Simulation summary

Calculations on Ni3PdCo3Fe7 [P4mm] ([001], [100] shear strain component = +1.8%) with BEEF-vdW yield a net spin moment of 1.83 Bohr magnetons per atom. Calculations on Ta2Mg4O9 [P321] with DFT-PBEsol (remark: doubtful) yield a CBM effective mass of 1.74 m_e. Calculations on Cd4Mg3Se7 [R3m] with PET-MAD-S 1.6 (machine-learned potential) yield an average volume per atom of 27.8 Å3/atom. Measurements on CuAlSe2 (I-42d) find a band gap of 2.67 eV (chalcopyrite). Calculations on chalcopyrite copper aluminum diselenide with M05 yield a theoretical band gap of 3.39 eV. With hybrid DFT (HSE06), we obtain for AgRuF6 [R-3] (-1.2% strain applied along the [0001] axis) (remark: doubtful: the cell may not be fully relaxed) a strain energy of -0.174 meV per atom. With vdW-DF-cx, we obtain for Sn2HfS5Se [Cm] (remark: doubtful) a hole effective mass (harmonic mean over directions) of 0.371 m_e. With DFT (r2SCAN), we obtain for HgZn5S6 [P1] an average volume per atom of 18.6 Å3/atom. With DFT (r2SCAN), we obtain for Ru4Ag3 [R-3m] (-2% (0001) biaxial strain) a unit-cell parameter a of 2.690 Å, a c-axis lattice parameter of 49.49 Å, a volumetric mass density of 11.69 g/cm3, an average nearest-neighbour interatomic distance of 2.610 Å, a distance from ruthenium to the closest atom in its first coordination shell of 2.549 Å and a longest Ru–neighbour distance in the first coordination sphere of 2.927 Å. Measurements on BaLi2SiSe4 (I-42m) find a density of 4.16 g/cm³ (tetragonal, calculated from X-ray cell) and a = 6.921, c = 8.253 Å (tetragonal). With hybrid DFT (HSE06), we obtain for BaLi2SiSe4 [I-42m] a volumetric mass density of 4.093 g/cm3, an average nearest-neighbour interatomic distance of 2.494 Å, a unit-cell parameter a of 6.922 Å, a c-axis lattice parameter of 8.387 Å and a mean bond length between the Li site and its 4 nearest neighbours of 2.636 Å. With evGW0@r²SCAN, we obtain for Au2ZnSiS3Se [Cm] a theoretical direct band gap of 2.264 eV and a median ħω of optical transitions of 5.939 eV. Calculations on ZrIn2Br2I4 [C2/m] with r²SCAN0 yield a theoretical direct band gap of 3.447 eV. Calculations on RhNaRbF6 [P312] with hybrid DFT (HSE06) yield an enthalpy of formation of -2.32 eV/atom.